According to r2SCAN+rVV10, cubic CoPdSi (No. 216) has a calculated band gap of 0.00 eV. According to optPBE-vdW, Y2C electride (No. 166) (remark: without LO-TO splitting) has an ω_max(Γ) of 381 cm-1. At the HSE06 level, tetragonal ScAl5N6 (No. 115) (under biaxial strain of +0.8% in the (110) plane) shows a calculated Eg (direct) of 3.933 eV. According to LDA, orthorhombic SnO (No. 29) (6 GPa) has a frequency of the lowest Γ-point optical mode (negative values denote imaginary frequencies) of 72.58 cm-1. According to PBEsol, CdGaAlSSe3 (P1) (+1% biaxial strain in the (001) plane) has a V/N of 24.7 A^3/atom. At the HSE06 level, rhombohedral RbErTe2 (No. 166) (remark: doubtful) shows a calculated band gap of 2.04 eV. According to HSE06, monoclinic Cu2CdGeSeSTe2 (No. 8) has a calculated band gap of 0.74 eV. According to HSE06, trigonal RbNaZn2As2 (No. 164) has a calculated band gap of 1.19 eV. At the r2SCAN level, trigonal Mg3Sb2 (uniaxial strain ∥ [0001]: +1.5%, transverse dimensions constant) shows a calculated band gap of 0.62 eV. Experiment gives unstrained Mg3Sb2 (P-3m1) a band gap of 0.8 eV. At the r2SCAN level, monoclinic InGaAlN3 (No. 8) ((010) in-plane biaxial strain of +1.6%, no out-of-plane cell relaxation) shows an E(ε) − E(0) of 8.129 meV per atom and an average in-plane normal stress (+ tensile, − compressive) of 6.686 GPa. According to rVV10, monoclinic ZrW2S2Se4 (No. 5) has a formation energy from the elements of -0.69 eV atom⁻¹. At the r2SCAN level, cubic Fr2MoAgI6 (No. 225) (remark: without LO-TO splitting) shows an ω_max(Γ) of 167 cm-1. According to HSE06, tetragonal MgAg2ZrSe4 (No. 121) (remark: doubtful) has an average electron effective mass of 1.05 m0. According to PBEsol, monoclinic In3Ga2P2Bi3 (No. 5) has a V/N of 29.8 A^3/atom. At the PBEsol level, rhombohedral Ti2Si5C7 (No. 160) (remark: without LO-TO splitting) shows an ω_max(Γ) of 884 cm-1. According to PBEsol+U, Sc2HfO (P63/mmc) has a V/N of 16.6 A^3/atom. At the HSE06 level, tetragonal CuGa3As2Se2 (No. 115) (4.5 GPa) shows an a-axis length of 3.916 Å, a length of lattice vector c of 11.11 Å, a ρ_calc of 5.655 g/cm^3, an average distance from each atom to its closest neighbor of 2.394 Å, a min. Ga–1NN distance of 2.403 Å and a d_max from Ga to its first coordination shell of 2.416 Å. At the HISS level, Ba2IrZnN (P4/mmm) (-2% uniaxial strain along [110]) shows a calculated band gap of 0.00 eV. According to r2SCAN+D3(BJ)-ATM, monoclinic Hf2Zr2Se5Te3 (No. 6) has a V/N of 27.9 A^3/atom. According to r2SCAN, alpha-quartz SiO2 (No. 154) has a bulk modulus of 38 GPa. Measurements on SiO2 (P3221) find a bulk modulus of 37.7 GPa (α-quartz, 293 K, adiabatic, Hill average from single-crystal elastic constants, resonance). At the r2SCAN level, trigonal In3AlAs2Bi2 (No. 156) (constrained to the In3AlAs2Sb2 lattice) shows a frequency of the lowest Γ-point optical mode (negative values denote imaginary frequencies) of 11.92 cm-1. According to B3PW91, tetragonal Cs2TlTaSe4 (No. 121) has a V/N of 39.3 A^3/atom. At the r2SCAN level, orthorhombic WRuCoNi (No. 47) (under biaxial strain of +3% in the (001) plane) shows an a-axis length of 3.745 Å, a b of 3.792 Å, a length of lattice vector c of 3.620 Å, a ρ_calc of 13.00 g/cm^3, an average distance from each atom to its closest neighbor of 2.604 Å and a min. Ni–1NN distance of 2.604 Å. According to PBEsol, Nb5V (Cmmm) has a V/N of 16.8 A^3/atom. According to HSE06, tetragonal WMoPt4 (No. 123) (+2.4% axial strain in the [001] direction) has a N(E) within ~0.2 eV of EF of 0.503 states/eV per atom and a longitudinal stress in uniaxial tension (+) or compression (−) of 6.882 GPa. According to LDA, rhombohedral Zn2Ni3In (No. 166) has a N(E) within ~0.2 eV of EF of 0.831 states/eV per atom. According to r2SCAN, tetragonal Tl2CdZnF6 (No. 123) (under biaxial strain of +2.4% in the (001) plane) has an E(ε) − E(0) of 7.187 meV per atom and an average in-plane normal stress (+ tensile, − compressive) of 2.932 GPa. At the r2SCAN+D3(BJ) level, rhombohedral Rb3WO3F3 (No. 146) shows a V/N of 18.7 A^3/atom. According to PBEsol, cubic Sc2SnSe4 (No. 227) has a frequency of the lowest Γ-point optical mode (negative values denote imaginary frequencies) of 56.94 cm-1 and an extraordinary minus ordinary refractive index of 0.000. According to WC, orthorhombic TiVGe (No. 25) (remark: doubtful: it includes the strain energy of another functional's geometry) has a formation energy from the elements of -0.48 eV atom⁻¹. According to PBEsol, CaCuPtSi2 (I-4m2) (+1.2% biaxial strain in the (001) plane) has a calculated band gap of 0.00 eV. According to r2SCAN, Ta3Nb3As3Sb2P (C2) (-1.5% biaxial strain in the (001) plane) has a calculated band gap of 0.00 eV.